First-principles data

- amorphous InGaZnO4 generated with a cooling rate of 3 K/ps, O atom (bonded to 2 In and 2 Zn; 3.27 Å from the defect) at an O vacancy (charge +2; the missing O was bonded to 2 Ga and 2 Zn; nearest metals Ga at 2.1 Å, Zn at 2.2 Å, Zn at 2.3 Å, Ga at 2.4 Å and In at 3.4 Å): LAK on r2SCAN geometries (remark: such values missed their lab check; a learned potential made the glass; the sign means little, as η is near 1) ¹⁷O QCC (C_Q) -1.88 MHz
- a-InGaZnO (In:Ga:Zn = 1:3:6), O atom (bonded to 1 In and 3 Zn at 1.89 to 2.23 Å), quenched, defect-free, sample ID 5: r2SCAN with semicore states (remark: such values missed their lab check; a learned potential made the glass) ¹⁷O QCC (C_Q) -1.14 MHz
- gallium zinc oxide (amorphous, 5 Ga per 1 Zn), O atom (bonded to 3 Ga; 3.72 Å from the defect) at an O vacancy holding one H (charge +1; as H on metal; the missing O was bonded to 3 Ga and 1 Zn; nearest metals Ga at 1.7 Å, Ga at 2.1 Å, Ga at 2.3 Å, Zn at 2.8 Å and Ga at 3.5 Å): r2SCAN (remark: such values missed their lab check; a learned potential made the glass; the sign means little, as η is near 1) ¹⁷O QCC (C_Q) -4.54 MHz, quadrupole asymmetry parameter η 1
- gallium zinc oxide (amorphous, 1 Ga per 5 Zn), O atom (bonded to 2 Ga and 1 Zn; 2.95 Å from the defect) at an O vacancy holding one H (charge +1; as H on metal; the missing O was bonded to 2 Ga and 1 Zn; nearest metals Ga at 1.7 Å, Zn at 2.0 Å, Ga at 2.9 Å, Zn at 3.1 Å and Ga at 3.4 Å): HSE06 on r2SCAN geometries (remark: such values missed their lab check; a learned potential made the glass) ¹⁷O QCC (C_Q) 5.11 MHz
- a-InGaZnO (In:Ga:Zn = 1:1:2), O atom (bonded to 2 In and 1 Ga; 3.91 Å from the defect) at an O vacancy holding two H (charge +2; as one H on metal and a hydroxyl; the missing O was bonded to 1 In, 1 Ga and 2 Zn; nearest metals Zn at 2.0 Å, Zn at 2.0 Å, In at 2.2 Å, Ga at 2.4 Å and Zn at 3.4 Å): HSE06 on r2SCAN geometries (remark: such values missed their lab check; a learned potential made the glass) ¹⁷O QCC (C_Q) 6.06 MHz
- a-InGaZnO (In:Ga:Zn = 2:1:3), O atom (bonded to 1 In, 1 Ga and 2 Zn at 1.82 to 2.14 Å), quenched, defect-free, sample ID 5: r2SCAN with semicore states (remark: such values missed their lab check; a learned potential made the glass) ¹⁷O QCC (C_Q) -1.86 MHz
- indium gallium oxide (amorphous, 1 In per 5 Ga), O atom (bonded to 1 In and 2 Ga at 1.82 to 2.08 Å) (the lower in coupling of 2 such), quenched, defect-free, sample ID 5: LAK on r2SCAN geometries (remark: such values missed their lab check; a learned potential made the glass) ¹⁷O QCC (C_Q) 3.00 MHz
- a-InGaZnO (In:Ga:Zn = 1:4:1), O atom (bonded to 1 In and 3 Ga at 1.88 to 2.45 Å), quenched, defect-free, sample ID 7: r2SCAN with semicore states (remark: such values missed their lab check; a learned potential made the glass) ¹⁷O QCC (C_Q) -3.33 MHz
- a-InGaZnO (In:Ga:Zn = 2:3:1), O atom (bonded to 2 In and 1 Ga at 1.82 to 2.17 Å), quenched, defect-free, sample ID 3: LAK on r2SCAN geometries (remark: such values missed their lab check; a learned potential made the glass) ¹⁷O QCC (C_Q) 4.17 MHz
- a-InGaZnO (In:Ga:Zn = 3:2:1), O atom (bonded to 3 In; to 4 In without the defect; 2.34 Å from the defect) at an O vacancy holding one H (charge -1; as H on metal; the missing O was bonded to 2 In, 1 Ga and 1 Zn; nearest metals Zn at 1.8 Å, Ga at 2.0 Å, In at 2.2 Å, In at 2.6 Å and In at 3.3 Å): LAK on r2SCAN geometries (remark: such values missed their lab check; a learned potential made the glass; it may ionize in a larger cell; metals trap two of the electrons, and in HSE06 such forms are almost never as stable as charge +1; includes a lasting rearrangement of the glass) ¹⁷O QCC (C_Q) 4.49 MHz
- a-InGaZnO (In:Ga:Zn = 10:1:1), O atom (bonded to 4 In; 3.33 Å from the defect) at interstitial H (charge +1; as a hydroxyl; nearest metals In at 2.7 Å, In at 2.7 Å, In at 2.9 Å, Zn at 3.1 Å and In at 3.1 Å): r2SCAN (remark: such values missed their lab check; a learned potential made the glass) ¹⁷O QCC (C_Q) -1.61 MHz, quadrupole asymmetry parameter η 0.35
- a-InGaZnO (In:Ga:Zn = 1:1:4), O atom (bonded to 1 Ga and 3 Zn at 1.90 to 2.10 Å), quenched, defect-free, sample ID 6: LAK on r2SCAN geometries (remark: such values missed their lab check; a learned potential made the glass) ¹⁷O QCC (C_Q) -1.94 MHz